Formula & Space group & Case & Functional & Remark & Common logarithm of the equilibrium I-to-host atom ratio in solid solution at 100 °C & Common logarithm of the equilibrium I-to-host atom ratio in solid solution at 400 °C & Common logarithm of the equilibrium I-to-host atom ratio in solid solution at 800 °C \\
\hline
cubic IrAl & Pm$\bar{3}$m, No. 221 & iodine interstitial defect, p(HI) = p(H$_{2}$) = 1 bar, assuming no compound formation & PBEsol on rescaled r2SCAN geometries & not checked against measurements; the real crystal is probably full of vacancies, unlike this ideal one; the small cell strains the interstitial, raising its energy & -183.5 & -104.0 & -67.0 \\